Simulation summary

At the DFT (LDA) level, Ba1 Ca1 O6 Zr2 in Fm3̄m shows a mean electron effective mass of 0.51 m_e. According to DFT (PBE), the (010) face of Cd3 Se2 Te2 Zn1 in Cm (6.6 Å slab) has an ionization energy of 5.44 eV.